{"compound": "ScGaO3", "space_group": "P63/mmc", "system": "(10-10) surface, 5.7 Å film", "method": "GGA-PBEsol", "mean nearest-neighbor separation [Å]": 1.939, "film thickness (nucleus to nucleus) [Å]": 4.319, "min. internuclear distance [Å]": 1.890}
{"compound": "VMnAl2 intermetallic", "space_group": "F-43m", "system": "(110) surface, 8.3 Å film", "method": "r²SCAN", "remark": "doubtful", "mean nearest-neighbor separation [Å]": 2.531, "film thickness (nucleus to nucleus) [Å]": 6.982, "min. internuclear distance [Å]": 2.507}
{"compound": "CrNi5Zn4 intermetallic", "space_group": "P4/mmm", "system": "(110) surface, 3.6 Å film", "method": "r²SCAN", "mean nearest-neighbor separation [Å]": 2.389, "film thickness (nucleus to nucleus) [Å]": 2.216, "min. internuclear distance [Å]": 2.237}
{"compound": "Hf2Sn intermetallic", "system": "film with its surfaces parallel to the (001) planes, about 14 Å thick, with Zr for the outermost Hf", "method": "GGA-PBEsol", "mean nearest-neighbor separation [Å]": 2.997, "thickness excluding van der Waals radii [Å]": 12.55, "nearest-neighbour distance from a substitution site to the rest of the slab [Å]": 2.986}
{"compound": "ordered In0.25Ga0.75N(100)", "space_group": "I-42m", "system": "9.3 Å film", "method": "HSE", "mean nearest-neighbor separation [Å]": 1.882, "film thickness (nucleus to nucleus) [Å]": 8.523, "min. internuclear distance [Å]": 1.211}
{"compound": "titanium vanadium oxide TiVO3", "space_group": "P21/m", "system": "(110) surface, 9.8 Å film", "method": "r²SCAN", "remark": "doubtful", "mean nearest-neighbor separation [Å]": 1.917, "film thickness (nucleus to nucleus) [Å]": 8.974, "min. internuclear distance [Å]": 1.816}
{"compound": "Ru4Ir intermetallic", "space_group": "R-3m", "system": "(10-11) surface, 6.9 Å film", "method": "r²SCAN", "mean nearest-neighbor separation [Å]": 2.573, "film thickness (nucleus to nucleus) [Å]": 6.105, "min. internuclear distance [Å]": 2.540}
{"compound": "BaRh2In intermetallic", "space_group": "R-3m", "system": "(10-10) surface, 6.7 Å film", "method": "r²SCAN", "mean nearest-neighbor separation [Å]": 2.665, "film thickness (nucleus to nucleus) [Å]": 5.636, "min. internuclear distance [Å]": 2.521}
{"compound": "Au2Cu intermetallic", "space_group": "P-62m", "system": "(10-10) surface, 6.5 Å film", "method": "r²SCAN", "mean nearest-neighbor separation [Å]": 2.652, "film thickness (nucleus to nucleus) [Å]": 4.759, "min. internuclear distance [Å]": 2.584}
{"compound": "Au5Ag2Al", "space_group": "Pbam", "system": "(100) surface, 8.4 Å film", "method": "GGA-PBEsol", "mean nearest-neighbor separation [Å]": 2.656, "film thickness (nucleus to nucleus) [Å]": 7.463, "min. internuclear distance [Å]": 2.562}
{"compound": "Sr2Pt2In", "space_group": "C2/c", "system": "(010) surface, 5.9 Å film", "method": "r²SCAN", "mean nearest-neighbor separation [Å]": 2.756, "film thickness (nucleus to nucleus) [Å]": 4.681, "min. internuclear distance [Å]": 2.616}
{"compound": "MgRh2 intermetallic", "system": "film with its surfaces parallel to the (10-10) planes, about 13 Å thick, with In for the outermost Mg", "method": "GGA-PBEsol", "mean nearest-neighbor separation [Å]": 2.637, "thickness excluding van der Waals radii [Å]": 11.88, "nearest-neighbour distance from a substitution site to the rest of the slab [Å]": 2.899}
{"compound": "ScTa2Ga4 intermetallic", "space_group": "I4/mmm", "system": "(101) surface, 8.4 Å film", "method": "r²SCAN", "mean nearest-neighbor separation [Å]": 2.689, "film thickness (nucleus to nucleus) [Å]": 6.758, "min. internuclear distance [Å]": 2.635}
{"compound": "MnCo5Ga2 intermetallic", "space_group": "I4/mmm", "system": "(100) surface, 4.0 Å film", "method": "GGA-PBEsol", "mean nearest-neighbor separation [Å]": 2.349, "film thickness (nucleus to nucleus) [Å]": 2.720, "min. internuclear distance [Å]": 2.260}
{"compound": "Ca2LaN2", "space_group": "R-3m", "system": "(11-20) surface, 7.4 Å film", "method": "r²SCAN", "mean nearest-neighbor separation [Å]": 2.270, "film thickness (nucleus to nucleus) [Å]": 5.568, "min. internuclear distance [Å]": 2.214}
{"compound": "In3PSb2(010)", "space_group": "Cm", "system": "13.4 Å film", "method": "r²SCAN", "mean nearest-neighbor separation [Å]": 2.666, "film thickness (nucleus to nucleus) [Å]": 12.33, "min. internuclear distance [Å]": 2.543}